First-principles data

With r2SCAN meta-GGA, we obtain for a (011)-oriented Sc5Sb3 surface (No. 62) (terminated by Sb over Sc) an outward displacement of the outermost Sb atoms relative to the slab centre of 0.00 Å.
Calculations on a (001)-oriented CaNiIn2 surface (No. 63) (terminated by In over CaNi) with r2SCAN meta-GGA yield an outward displacement of the outermost In atoms relative to the slab centre of -0.05 Å.
Calculations on the (010) surface of CoAl3 (Pnma) (ending in Al over CoAl) with r2SCAN meta-GGA yield an outward displacement of the outermost Al atoms relative to the slab centre of -0.18 Å.
With r2SCAN+rVV10, we obtain for a (021)-oriented Ca3Bi2O surface (No. 63) (terminated by Bi over Ca) an outward displacement of the outermost Bi atoms relative to the slab centre of -0.03 Å.